Simulation summary

CoSn [P6/mmm] (CoSn-type structure, in shear on (0001) along [-12-10], other stresses relaxed) was studied in r2SCAN (remark: run without spin, though a magnetic state lies lower at the highest stress), where its distance between the Co-Sn neighbours that the load stretches most (at 17.5% shear strain) equals 2.822 Å, its distance between the Co-Sn neighbours that the load stretches most (at 21% shear strain) equals 2.879 Å, its distance between the Co-Sn neighbours that the load stretches most (at 24.5% shear strain) equals 2.938 Å, its distance between the Co-Sn neighbours that the load stretches most (at 28% shear strain) equals 2.997 Å, its distance between the Co-Sn neighbours that the load stretches most (at 31.5% shear strain) equals 3.057 Å and its distance between the Co-Sn neighbours that the load stretches most (at 35% shear strain) equals 3.118 Å.